First-principles data

Crystal & Symmetry & Functional & Average bond length from Ag to its 11 closest atoms [Å] \\
\hline
Nb4AgAu3In4 & Imm2 & DFT (r2SCAN) & 2.953 \\